DD-PBE0 on HSE06 geometries predicts that interstitial Os in diamond cubic Si (Fd-3m) (charge +1, spin 1/2, about D2d symmetry, nucleus: Os with 10 Si at 2.45 to 2.75 Å, part of the defect and with the most spin) (remark: transition-metal guests' couplings missed their lab check; sensitive to the k-mesh; much of the isotropic part may be the PAW potential's error; the PAW potential made test molecules' isotropic parts too large; the orbital term is left out, and may be large; the isotropic part lacks core polarization) has an isotropic hyperfine parameter a of ¹⁸⁹Os of -110 MHz.

DD-PBE0 on HSE06 geometries predicts that Os on Ga's site in InGaZnO4 (P2/m) (Ga and Zn ordered in rows, charge +2, spin 1/2, about Cs symmetry, nucleus: Os with 5 O at 1.82 to 2.06 Å, part of the defect and with the most spin) (remark: transition-metal guests' couplings missed their lab check; much of the isotropic part may be the PAW potential's error; the PAW potential made test molecules' isotropic parts too large; the orbital term is left out, and may be large; the isotropic part lacks core polarization) has an isotropic hyperfine parameter a of ¹⁸⁹Os of -361 MHz.